Within DFT-PBE, TaNbCN in No. 25 (-1% uniaxial strain along [010]) is found to have a cell volume per atom of 11.2 A^3/atom.

Within DFT-PBE, La2NiSiO6 in No. 123 (remark: not the ground state) is found to have an electronic density of states near the Fermi level (within about 0.2 eV) of 0.163 states/eV per atom, a spin polarization near the Fermi level of -49.81 % and a maximum spin magnetic moment on a single atom of 0.501 μ_B.

Within DFT-PBEsol, SbO2F in No. 123 is found to have an electronic density of states near the Fermi level (within about 0.2 eV) of 0.127 states/eV per atom.

RuFeTe2Se2 in No. 10 was studied in DFT-r2SCAN (remark: doubtful), where its softest optical mode frequency at q = 0 (negative if unstable) equals 113.5 cm^-1.

Within DFT-PBEsol, α-LiFeO2-type lithium indate is found to have a cell volume per atom of 10.9 A^3/atom.

PtNi3Ge4 in Cmmm was studied in PET-OMat-S (machine-learned potential), where its cell volume per atom equals 14.0 A^3/atom.

An ultrathin sheet of thorium tritelluride was studied in DFT-PBEsol, where its softest optical mode frequency at q = 0 (negative if unstable) equals 12.73 cm^-1.

Sc2AlGa2N5 in R3m was studied in PET-OMat-S (machine-learned potential), where its cell volume per atom equals 10.2 A^3/atom.